r2SCAN+rVV10 predicts that polar orthorhombic (Pca21) HfO2 with Co on 3.12% of the cation sites and compensating vacancies on 1.56% of the O sites (stress-free, one quasi-random Hf31CoO63 cell, single domain, axis 1 the long one and 3 along the polarization as counted from fluorite) (remark: not checked against measurements) has an elastic constant C11 of 392 GPa, an elastic constant C22 of 401 GPa, an elastic constant C33 of 400 GPa, an elastic constant C23 of 131 GPa, an elastic constant C13 of 118 GPa and an elastic constant C12 of 150 GPa.
ωB97X-D3(BJ) gives gaseous MoO2(Me-amd)⁻ (singlet, anion of: (N,N'-dimethylacetamidinato)dioxomolybdenum) a Hirshfeld charge on the Mo atom of 0.48 e, a Hirshfeld charge on each O atom of -0.54 e and a Hirshfeld charge on the N,N'-dimethylacetamidinato ligand of -0.38 e.
r2SCAN ΔSCF predicts that an O atom (of a hydroxyl; neighbours Ga at 1.89 Å (which has 4 O), Zn at 2.03 Å (4 O); H at 0.984 Å; 0.98 Å from the defect) at interstitial H (charge +1; as a hydroxyl; nearest metals Ga at 2.3 Å, Ga at 2.4 Å, Zn at 2.6 Å, Zn at 2.6 Å and Ga at 2.9 Å) in InGaZnO4 in the amorphous state (remark: a learned potential made the glass; without the cell's charged background, about 0.2 eV higher per unit of positive charge) has a core-level O 1s binding-energy shift (relative to its element's mean in the defect-free film) of 1.46 eV.
r2SCAN+rVV10 predicts that a 5-layer stack of BN in Ab Bc Ca Ac Ca stacking (stacking listed bottom to top, anions in uppercase) (remark: not checked against measurements) has a mean electrostatic potential at layer 2's atoms minus layer 1's (from the bottom) of 143.1 mV, an electron transfer upward from layer 1 to layer 2 of -3.27 ×10¹² cm⁻², a mean electrostatic potential at layer 3's atoms minus layer 2's (from the bottom) of 125.2 mV, an electron transfer upward from layer 2 to layer 3 of -3.23 ×10¹² cm⁻², a mean electrostatic potential at layer 4's atoms minus layer 3's (from the bottom) of 1.8 mV and an electron transfer upward from layer 3 to layer 4 of 0.01 ×10¹² cm⁻².
DFT-HSE06 gives As on O's site in beta-Ga2O3 (C2/m) (on the O site with 4 Ga neighbours at a mean 2.01 Å, net spin 0 μB at charge +3 and 1 μB at charge +2, in a metastable form at charge +2) (remark: it has rearranged away from the named sites; one charge is never the lowest (negative U); such energies were too low in their lab check) a vertical photoionization energy (electron release from charge +2) of 2.61 eV.
CCSD(T)//ωB97X-D3(BJ) predicts that the gas-phase dissociative ionization e⁻ + YOCl → YCl + O⁺ + 2 e⁻ (remark: not checked against measurements) has a thermochemical threshold energy at 0 K of 19.99 eV.
RPBE//rev-vdW-DF2 predicts that CH3CNCH3* → CH3NCCH2* + H* on Cu(111) (remark: not checked against measurements) has a reaction energy (each species adsorbed separately) of 1.04 eV.
spin-polarized r2SCAN+rVV10 on geometries relaxed without spin gives the CoSi2(001)/Pca2_1-Hf0.5Zr0.5O2(001)/CoSi2(001) junction in short circuit with Co termination of both electrodes (8 cation planes thick, ordered alloy, fluorite-type CoSi2 strained to fit the film, abrupt single-domain model, polarization counted from cubic fluorite, polarized from bottom to top, with one O moved from the film's outermost layer into the electrode at the bottom interface, one per 53 Å², neutral cell) (remark: not checked against measurements; the electrode is strained by up to 5.1%; an unfinished lab check has two electrodes in the wrong order) an energy to move that O into the electrode of 2.77 eV.